First-principles data

crystal, system, theory, remark, stable charge state across the a-In₃GaZn₂O₈ band gap [e]
near-interface oxygen vacancy in a-HfO₂/a-In₃GaZn₂O₈, "a-HfO₂ side, 0.1 Å from interface 1, local coordination 2 Hf + 1 Zn", TASK, one site in one model; shallow levels aren't counted; a lower structure may be missing, 2
"near-interfacial V_O defect with one H atom added, a-Al₂O₃ on a-In₃GaZn₂O₈", "d_int = 0.4 Å (in a-Al₂O₃, from interface #2)", DFT (r2SCAN), one site in one model; shallow levels aren't counted; the passivant doesn't stay bonded at the defect; a nearby site is lower; a lower state of another sort isn't counted; includes a wider rearrangement of the stack; its depth differs with its charge, 3